First-principles data

Task: estimate the DFT-LDA result for a neutral Sn interstitial in BaSn2O3 (space group C2) (36-atom cell, from the pure elements) (remark: doubtful: it includes the strain energy of another functional's geometry).
Answer: E_form 1.95 eV

Q: What does DFT-LDA give for a sheet of TlAu3O6 (space group C2/m) (1 layer)?
A: The conduction band minimum below the vacuum level is 5.17 eV.

Task: estimate the DFT-LDA result for orthorhombic Fe₄PdNi₅ (space group No. 47) (remark: doubtful: it includes the strain energy of another functional's geometry).
Answer: formation enthalpy 0.01 eV per atom

Q: What does MACE-MPA-0 (machine-learned potential) give for LaIrAuGa2 (space group P4/nmm)?
A: The minimum optical phonon frequency ω_min at the Γ point (imaginary modes negative) is 35.91 1/cm.

Task: estimate the HSE result for a neutral S-on-Te antisite in Ge2TeS2 (space group Cc) (30-atom cell, from the pure elements).
Answer: E_form -0.45 eV

Q: What does r²SCAN give for a neutral vacant Ge site (site 2 of 2) in orthorhombic Mo₁₂PtGe₃ (space group No. 47) (32-atom supercell, elemental reference states)?
A: The E_form is 3.35 eV.

Task: estimate the r²SCAN result for Se-site P in tetragonal ordered In₀.₅Al₀.₅Se (space group No. 140) (substituted fraction x = 1/16).
Answer: length of lattice vector a 8.167 Å, lattice parameter c 6.056 Å, ⟨d⟩ from the doped site to its 2 NNs 2.330 Å and volume change per atom -1.908 %

Q: What does GGA-PBEsol give for Sc-site Ti in Heusler ScPd₂Sn (space group No. 225) (substituted fraction x = 1/8)?
A: The average DOS within approximately ±0.4 eV of the Fermi level is 0.485 states/eV per atom.

Q: What does r²SCAN give for the (101) surface of Ti3MoCu2 (space group P4/mmm) (11.8 Å film)?
A: The theoretical band gap is 0.00 eV.

Q: What does HSE give for Sc-site Ti in cubic Sc₂Ir₆B (space group No. 225) (substituted fraction x = 1/8)?
A: The substitution energy E_sub is 0.01 eV.

Q: What does HSE12s give for the (101̄0) hexagonal Cd₃S₂Se surface (space group No. 186) (thickness t = 10.9 Å)?
A: The conduction band minimum below the vacuum level is 4.15 eV.

Task: estimate the r²SCAN result for orthorhombic IrCuAl₂ (space group No. 67).
Answer: average DOS within approximately ±0.2 eV of the Fermi level 0.074 states/eV per atom

Q: What does HSE give for a neutral vacant O site (site 1 of 4) in orthorhombic Gd₃BiO₇ (space group No. 63) (44-atom supercell, elemental reference states) (remark: doubtful: it includes the strain energy of another functional's geometry)?
A: The E_form is 1.96 eV.

Q: What does PBEsol+D3 give for a neutral vacant K site (12-fold site) in monoclinic K₂CO₃ (space group No. 14) (24-atom supercell, elemental reference states) (remark: doubtful: it includes the strain energy of another functional's geometry)?
A: The E_form is 4.17 eV.

Task: estimate the rVV10 result for monoclinic ordered MoSe₀.₅Te₁.₅ (space group No. 8).
Answer: cell volume per atom 25.3 Å3/atom

Task: estimate the r2SCAN+D3(BJ)-ATM result for S substituting for P in CeRu2P2 (space group I4/mmm) (1 in 10).
Answer: substitution energy E_sub 0.92 eV

Task: estimate the PBE0 result for trigonal ordered Ba₀.₅Sr₀.₅Ga₂O₄ (space group No. 162).
Answer: theoretical widest DOS gap near the Fermi level EF 5.316 eV and theoretical electronic gap between occupied and empty levels 5.316 eV

Q: What does HSE give for the (110) surface of Zr2ZnIn (space group P4/mmm) (6.4 Å film)?
A: The theoretical band gap is 0.00 eV.

Q: What does DD-RSH-CAM give for a neutral vacant As site (site 4 of 5) in monoclinic ordered Ga₀.₁₂₅Al₀.₈₇₅P₀.₃₇₅As₀.₆₂₅ (space group No. 6) (32-site supercell)?
A: The theoretical widest DOS gap near the Fermi level EF is 0.920 eV, the theoretical electronic gap between occupied and empty levels is 0.533 eV and the maximum site-projected spin moment is 0.095 μB.

Task: estimate the r²SCAN result for a neutral Cs vacancy in CsRhSe2 (space group R3m) (28-atom cell, from the pure elements).
Answer: E_form 1.54 eV

Task: estimate the r²SCAN result for Mn-site Fe in trigonal CaMn₂Bi₂ (space group No. 164) (substituted fraction x = 1/12) (remark: doubtful: the moment doesn't fit the electron count, so bands are partly filled on this k-mesh).
Answer: total magnetic moment per cell 1.137 μB and maximum site-projected spin moment 4.443 μB

Q: What does MN12-SX give for a neutral S vacancy (site 4 of 7) in Mo4S7Te (space group P3m1) (36-atom cell)?
A: The theoretical electronic gap between occupied and empty levels is 0.049 eV.

Task: estimate the MACE-MPA-0 (machine-learned potential) result for tetragonal ZrPdAg (space group No. 107) (remark: without LO-TO splitting).
Answer: ω_max(Γ) 178 1/cm

Task: estimate the r²SCAN result for Fe-site Ir in ε-FeSi (space group No. 198) (substituted fraction x = 1/16) (remark: doubtful: the cells may be in different spin or electronic states, so their differences needn't come from the stated change).
Answer: volume change per atom 3.972 %

Task: estimate the r²SCAN result for a neutral H interstitial defect in NbO-type WN (48-site supercell).
Answer: average DOS within approximately ±0.4 eV of the Fermi level 0.259 states/eV per atom

Task: estimate the HSE06+D3(BJ) result for the (110) tetragonal ordered Rb₀.₅K₀.₅Br₀.₅I₀.₅ surface (space group No. 123) (thickness t = 3.5 Å).
Answer: VBM depth below vacuum 6.37 eV

Q: What does r²SCAN give for the (112̄0) hexagonal CaAuAs surface (space group No. 186) (thickness t = 4.4 Å)?
A: The VBM depth below vacuum is 4.22 eV.

Task: estimate the HSE result for neutral Na on the Li site in triclinic Na₃LiWO₅ (space group No. 2) (40-site supercell).
Answer: theoretical widest DOS gap near the Fermi level EF 5.144 eV and theoretical electronic gap between occupied and empty levels 5.144 eV

Task: estimate the DFT-LDA result for CaAl3Ge (space group P1) (remark: doubtful: it includes the strain energy of another functional's geometry).
Answer: formation enthalpy -0.27 eV per atom

Task: estimate the GGA-PBEsol result for vanadium-site Cd in α-Zn₃V₂O₈ (substituted fraction x = 1/4) (remark: doubtful: the moment doesn't fit the electron count, so bands are partly filled on this k-mesh).
Answer: total magnetic moment per cell 2.5 μB and maximum site-projected spin moment 0.620 μB

Task: estimate the HSE result for the (101̄1) trigonal CsNa₂Bi surface (space group No. 164) (thickness t = 8.9 Å).
Answer: theoretical band gap 0.49 eV

Task: estimate the AK13 result for rhombohedral Mn₂Cr₃AlSe₈ (space group No. 166).
Answer: theoretical widest DOS gap near the Fermi level EF 0.583 eV and theoretical electronic gap between occupied and empty levels 0.583 eV